Computed values

When CCo₂RuSc (P4/mmm) (+2% isotropic strain within the (001) plane) is calculated with PET-OMat-S (machine-learned potential) (remark: without LO-TO splitting), the top optical phonon is 583 cm-1.
We ran rev-vdW-DF2 on Sc3Zr (Pm-3m) (remark: doubtful) and found that its mean Fermi velocity is 2.011 10⁵ m/s.
We ran hybrid DFT (HSE06) on AlGa₃PSb₃ (Pmm2) and found that its energy of formation is -0.30 eV/atom.
When GaGeMn (P4/nmm) is calculated with PET-OMat-S (machine-learned potential) (remark: without LO-TO splitting), the top optical phonon is 261 cm-1.
We ran r²SCAN-L on CrIn2SbO8 (Cmmm) (on the lattice of MoIn2SbO8) and found that its largest spin moment on one atom is 1.216 μB.
We ran DFT (r2SCAN) on Al3As2N (Cmc21) and found that its mean lattice thermal conductivity at 300 K is 38.73 W/(m K) and its mean lattice thermal conductivity at 300 K with a single isotope of each element is 38.73 W/(m K).
When AlHNNa (P6₃mc) is calculated with CAM-B3LYP (remark: without LO-TO splitting), the top optical phonon is 1685 cm-1.
We ran hybrid DFT (HSE06) on Ir2ZnAl (P4/mmm) and found that its elastic constant C13 is 164.8 GPa, its elastic constant C33 is 369.8 GPa, its elastic constant C44 is 139.8 GPa, its Poisson's ratio (Hill average) is 0.273, its longitudinal speed of sound in a polycrystal is 5.268 km/s and its transverse speed of sound in a polycrystal is 2.943 km/s.
When TiMo3 (Immm) is calculated with LAK, the density of states within about 0.2 eV of the Fermi level is 0.630 states/eV per atom and the mean Fermi velocity is 4.663 10⁵ m/s.
When Cu₂GdMg (Fm3̄m) is calculated with DFT-PBEsol, the elastic constant C12 is 58.67 GPa, the elastic constant C44 is 20.07 GPa, the largest spin moment on one atom is 7.051 μB, the Poisson's ratio (Hill average) is 0.368, the longitudinal speed of sound in a polycrystal is 3.813 km/s and the transverse speed of sound in a polycrystal is 1.744 km/s.
We ran hybrid DFT (HSE06) on CsSbCl6 (R-3) (+2.4% biaxial strain in the (0001) plane, other dimensions held) and found that its theoretical band gap is 3.32 eV.
We ran DFT-PBEsol on Al₂As₂GaP (Cm) and found that its longitudinal speed of sound in a polycrystal is 5.894 km/s, its transverse speed of sound in a polycrystal is 3.343 km/s and its elastic Debye temperature is 395.3 K.